Simulation summary

compound	system	functional	remark	result
HCOOH on the Si(100)-(2×1):H surface, one H on every dimer atom	molecular adsorption, coverage 0.85 nm⁻²	r²SCAN+rVV10	at best metastable, as a reacted form is lower in r2SCAN+rVV10	surface deformation energy 0.02 eV; ΔE_def of the adsorbate 0.01 eV; interaction energy (E_int) of the distorted fragments, adsorbate and surface -0.34 eV; nonlocal dispersion component of E_ads -0.16 eV; ΔZPE_ads 0.02 eV; highest harmonic wavenumber of the adsorbate 3541 cm^-1
CO/a-SiO2 with 4.1 surface OH groups per nm²	molecular adsorption, coverage 0.69 nm⁻²	r²SCAN+rVV10	one small patch, and a learned potential made the glass; the surface is metastable, as it has a lower form	surface deformation energy 0.01 eV; ΔE_def of the adsorbate 0.00 eV; interaction energy (E_int) of the distorted fragments, adsorbate and surface -0.34 eV; nonlocal dispersion component of E_ads -0.11 eV; ΔZPE_ads 0.03 eV; highest harmonic wavenumber of the adsorbate 2225 cm^-1
NMe3 adsorbed on fluorinated α-Al2O3(0001), with 15.3 bridging F per nm²	coverage 0.73 per nm², intact	r²SCAN+rVV10	-	surface deformation energy 0.07 eV; ΔE_def of the adsorbate 0.00 eV; interaction energy (E_int) of the distorted fragments, adsorbate and surface -0.52 eV; nonlocal dispersion component of E_ads -0.28 eV